We ran r2SCAN molecular dynamics on the recoil ejection of Si(NH2) from the surface of β-Si3N4(10-10) slab carrying 4.5 NH2 and 4.5 NH per square nanometer (single trajectory, recoil energy 18.95 eV, whole Si(NH2) group kicked along the outward surface normal, 3 Si–N bonds to the surface, group's Si atom 2.23 Å below the topmost atom, 1.32 nm² cell, 0 K) and found that its max atomic displacement (slab atoms, at the time of Si(NH2) escape) is 1.25 Å.